First-principles data

Formula; Symmetry; Theory; Remark; Energy relative to the Cmc21 structure [meV/atom]
orthorhombic OSn; Pmn21; MACE-MPA-0 (machine-learned potential); doubtful: it includes the strain energy of another functional's geometry; -43.78